Computed values

TiMoNi6 in P-6m2 | phonons alone in PBEsol, at 300 K | electron mean free path λ (300 K) 9.2 nm
Hg2AsCl in Pmma, orthorhombic | r2SCAN+D4 | effective mass of electrons 0.12 m_e
ScGa3O6 in R3 | DFT-r2SCAN | total magnetic moment per atom 0.00 μ_B/atom
SrBiTe2Br in P3m1 | HSE06 with spin-orbit coupling | E_g^dir − E_g (HSE06+SOC) 0.11 eV | valley splitting at the valence band maximum (HSE06) 194 meV
Mg2GePCl5 in P3m1, trigonal | r2SCAN+rVV10 | formation energy from the elements -1.64 eV/atom
RaPdHg in P63/mmc, hexagonal | DFT-r2SCAN | calculated E_g 0.00 eV
Li3BN2 in P42/mnm | DFT-r2SCAN | theoretical density 1.78 g/cm³ | energy above the lowest-energy combination of other phases -200 meV/atom | cohesive energy of the solid 4.37 eV/atom; vs expt.: Li3BN2 (α, tetragonal, P42212): density = 1.747 g/cm³ (calculated from X-ray cell)
antifluorite Li2S in Fm-3m, gap: HSE06, wavelength: 589, thickness: 500 | an independent-particle absorption spectrum (r2SCAN, shifted to HSE06's gap) | calculated absorption onset offset E_onset − E_g 1.02 eV | polarization anisotropy of the absorption onset 0.00 eV | α(589 nm) 0.00 per μm | maximum theoretical power conversion efficiency (PCE) of a solar absorber layer 500 nm thick 0.0 % | refractive index at 589 nm 1.99 | optical birefringence at 589 nm 0.000